Simulation summary

| Formula | Symmetry | Case | Theory | Result |
|---|---|---|---|---|
| MnRuZn2 | I4/mmm, no. 139 | 99Ru Mössbauer effect | DFT (r2SCAN) | isomeric shift of ruthenium referred to Ru metal -0.39 mm/s; Ru Mössbauer quadrupole coupling constant e²qQ -0.32 mm/s; electric field gradient V_zz at Ru -4.10 ×10²¹ V/m²; (V_xx − V_yy)/V_zz at the Ru site 0.00 |
| La2Co3RuAs4 | P-4m2, no. 115 | 99Ru Mössbauer effect | DFT (r2SCAN) | isomeric shift of ruthenium referred to Ru metal -0.52 mm/s; Ru Mössbauer quadrupole coupling constant e²qQ -0.21 mm/s; electric field gradient V_zz at Ru -2.65 ×10²¹ V/m²; (V_xx − V_yy)/V_zz at the Ru site 0.03 |
| Pu2RuPt3Si4 | P-4m2 | 99Ru Mössbauer spectrum | DFT (r2SCAN) | isomeric shift of ruthenium referred to Ru metal -0.38 mm/s; Ru Mössbauer quadrupole coupling constant e²qQ -0.34 mm/s; electric field gradient V_zz at Ru -4.42 ×10²¹ V/m²; (V_xx − V_yy)/V_zz at the Ru site 0.13 |
| CrMnRuSi | F-43m | 99Ru Mössbauer spectrum | DFT (r2SCAN) | isomeric shift of ruthenium referred to Ru metal -0.29 mm/s; Ru Mössbauer quadrupole coupling constant e²qQ 0.00 mm/s |
| PrRu2Si2 | I4/mmm | 99Ru Mössbauer spectrum | DFT (r2SCAN) | isomeric shift of ruthenium referred to Ru metal -0.30 mm/s; Ru Mössbauer quadrupole coupling constant e²qQ 0.45 mm/s; electric field gradient V_zz at Ru 5.75 ×10²¹ V/m²; (V_xx − V_yy)/V_zz at the Ru site 0.00 |
| CaFeRuB2 | I-4m2, no. 119 | 99Ru Mössbauer effect | DFT (r2SCAN) | isomeric shift of ruthenium referred to Ru metal 0.05 mm/s; Ru Mössbauer quadrupole coupling constant e²qQ 0.84 mm/s; electric field gradient V_zz at Ru 10.8 ×10²¹ V/m²; (V_xx − V_yy)/V_zz at the Ru site 0.00 |
| skutterudite SrRu4Sb12 | - | 99Ru Mössbauer effect | DFT (r2SCAN) | isomeric shift of ruthenium referred to Ru metal -0.52 mm/s; Ru Mössbauer quadrupole coupling constant e²qQ 0.42 mm/s; electric field gradient V_zz at Ru 5.48 ×10²¹ V/m²; (V_xx − V_yy)/V_zz at the Ru site 0.00 |
| Li4AlRuO6 | C2, no. 5 | 99Ru Mössbauer effect | DFT (r2SCAN) | isomeric shift of ruthenium referred to Ru metal 0.08 mm/s; Ru Mössbauer quadrupole coupling constant e²qQ 0.15 mm/s; electric field gradient V_zz at Ru 1.92 ×10²¹ V/m²; (V_xx − V_yy)/V_zz at the Ru site 0.36 |
| Bi2NiRuO8 | Cmmm, no. 65 | 99Ru Mössbauer effect | DFT (r2SCAN) | isomeric shift of ruthenium referred to Ru metal -0.15 mm/s; Ru Mössbauer quadrupole coupling constant e²qQ 0.78 mm/s; electric field gradient V_zz at Ru 10.1 ×10²¹ V/m²; (V_xx − V_yy)/V_zz at the Ru site 0.55 |
| BaRuZn3 | Imma, no. 74 | 99Ru Mössbauer effect | DFT (r2SCAN) | isomeric shift of ruthenium referred to Ru metal -0.27 mm/s; Ru Mössbauer quadrupole coupling constant e²qQ 0.31 mm/s; electric field gradient V_zz at Ru 4.03 ×10²¹ V/m²; (V_xx − V_yy)/V_zz at the Ru site 0.02 |
| La4Co3RuSi4 | P-4m2 | 99Ru Mössbauer spectrum | DFT (r2SCAN) | isomeric shift of ruthenium referred to Ru metal -0.14 mm/s; Ru Mössbauer quadrupole coupling constant e²qQ 0.10 mm/s; electric field gradient V_zz at Ru 1.28 ×10²¹ V/m²; (V_xx − V_yy)/V_zz at the Ru site 0.75 |
| NiRu2 | C2/c, no. 15 | 99Ru Mössbauer effect | DFT (r2SCAN) | isomeric shift of ruthenium referred to Ru metal 0.04 mm/s; Ru Mössbauer quadrupole coupling constant e²qQ -0.24 mm/s; electric field gradient V_zz at Ru -3.05 ×10²¹ V/m²; (V_xx − V_yy)/V_zz at the Ru site 0.43 |